DFT results

compound  space group  system  functional  remark  result
RuOF4 adsorbed on Ru(0001) already carrying 15.7 Zn adatoms per square nanometre  -  cell cross-section 1.02 nm^2  rev-vdW-DF2  this method missed its lab check on clean surfaces; an adsorbed state may be short-lived  adsorption energy E_ads (negative = bound) -2.80 eV
monoclinic HfO2(001) after fluorination, with 7.6 F atoms/nm² in bridge sites  -  surface Hf atom (bonded to 4 O and 2 F, and to O of the adsorbate; 1.0 Å below the adsorbate-free surface's top heavy atom) beside intact adsorbed acetic acid, coverage 0.95 × 10¹⁴ cm⁻²  r²SCAN ΔSCF on r²SCAN+rVV10 geometries  its lab check passed, but had no case like this; one of several forms of this termination; the surface is metastable, as it has a lower form; its calibration, in a metal, may not carry over; less sure for a transition metal in a compound  Hf 4f7/2 core-level binding energy (CLBE, from the surface's pre-adsorption vacuum level, aligned to one measured peak) 22.85 eV
monoclinic Al7BN8  Cm, No. 8  manganese interstitial (Mn_{i}), chemically ordered alloy  hybrid DFT (HSE06)  -  d_min(Mn–N), q = +3 1.95 angstrom; d_min(Mn–N), q = +2 1.90 angstrom; d_min(Mn–N), q = +1 1.92 angstrom; d_min(Mn–B), q = -1 1.71 angstrom
adsorbate-free Pt(111)  -  O atom (in CH2O; bonded to C, and to 2 Pt of the surface) of the adsorbed product of the step OMe* → H2C=O* + H* (earlier: OMe is adsorbed alone), coverage 0.94 × 10¹⁴ cm⁻²  r²SCAN on r²SCAN+rVV10 geometries  the program warned about the relaxation's electronic state; the product may have lower forms  ground-state Bader charge of O -0.94 e; Bader charge on O in the core-hole state, including the charge of the hole -0.69 e; number of electrons gained by the adsorbate on core-hole formation from Bader analysis, which overestimates the charge transfer 0.79
monoclinic AuAl  P21/m, No. 11  chlorine interstitial (Cl_{i}), β = 92° cell, defect forces one Au out of its lattice position  PBEsol + defect scattering theory  not checked against measurements; less reliable, as a host atom has left its site; may depend on the cell's size  direction-averaged residual resistivity per atomic percent in the dilute limit 29.3 μΩ cm per at.%
the reaction Ta(CH3OH)(CH3O)4N* → Ta(CH3O)4N* + CH3OH* on N-terminated ε-TaN(10-11)  -  -  rev-vdW-DF2  the barrier may be far too high, as the path may not begin at the reactant's lowest pose  Ta-O bond length in the transition state (breaking bond) 2.78 angstrom; ν_imag of the transition state (magnitude, slab frozen) 51 cm⁻¹; net Bader charge on the adsorbate in the activated complex -1.22 e; ΔZPE‡ (forward) -0.06 eV
a Si vacancy near the interface of Al2O3 on 4H-SiC(0001)  -  5.9 Å into the 4H-SiC from interface 1, the Si face, (0001), of 4H-SiC against Al2O3, at a site bonded to 4 C, Fermi level at the VBM of 4H-SiC, against Si  hybrid DFT (HSE06)  one site in one model; the defect moves or rebonds away from this site; not checked against measurements  formation energy of the +2 charge state 4.03 eV; formation energy of the +1 charge state 5.39 eV; formation energy of the 0 charge state 7.44 eV
bond scission in MoF5* giving MoF4* + F* on Si-terminated tetragonal MoSi2(112) after adsorption of an additional 16.9 Si atoms nm⁻²  -  cell cross-section 1.24 nm^2  optB88-vdW//rev-vdW-DF2  the same calculation in rev-vdW-DF2 missed its lab check on clean surfaces' barriers; the surface itself rearranges; the layer rearranges into a lower form than its reference; an adsorbed state may be short-lived; a ligand has nearly left the adsorbed molecule; the layer has a lower arrangement that the search missed; counts from the reactant's rearranged layer; no saddle, as the path falls straight to the products  maximum energy along the proposed reaction path, relative to the adsorbed reactant 0.02 eV
c-BN  -  vanadium-for-boron substitution, charge -1, spin 3/2, about C3v symmetry, nucleus: N with 4 B at 1.56 to 1.59 Å, 3.01 Å from the atom with the most spin, mean of 3 alike  r²SCAN on HSE06 geometries  -  ¹⁴N quadrupole coupling constant e²qQ/h 0.23 MHz; spin density integrated over the atom's Voronoi cell 0.004 electrons
HfZrO4  Pc  F on O's site next to Ti on Hf's site, polar orthorhombic phase, Hf and Zr in alternate (001) planes, charge 0, spin 1/2, on the O site with 2 Hf and 1 Zr at a mean 2.11 Å, about C1 symmetry, nucleus: Hf with 7 O at 2.02 to 2.29 Å, 3.72 Å from the atom with the most spin  hybrid DFT (HSE06)  -  spin density integrated over the atom's Voronoi cell 0.001 electrons; d-orbital spin population in the atom's PAW sphere 0.001 electrons
excess Al atom in non-crystalline HfAl2O5  -  for q = +3, averaged over cells with only the lowest-energy site of each counted  DFT (r2SCAN)  a learned potential made the glass  Bader effective charge of Al, positive for electron loss 2.58 e; total spin magnetic moment 0.0 μB
OOH on Mo(110) with 3.6 preadsorbed PF3 per nm²  -  cell cross-section 1.12 nm^2  rev-vdW-DF2  only a state on top of the layer, and a chemisorbed one may have been missed  Bader charge on the adsorbate (net) 0.00 e; ΔΦ (after minus before adsorption) 0.38 eV; highest harmonic vibrational frequency of the adsorbate 3398 cm⁻¹